Task: estimate the DFT-PBEsol result for a neutral lead vacancy (site 3 of 5) in monoclinic Pb8Se3Te5 (No. 10) (32-atom supercell, referenced to the pure elements).
Answer: formation enthalpy 2.04 eV

Task: estimate the BEEF-vdW result for substitutional bromine on the tellurium site in trigonal La3Te2S (No. 164) (1 of 8 replaced).
Answer: average DOS within approximately ±0.4 eV of the Fermi level 0.792 states/eV per atom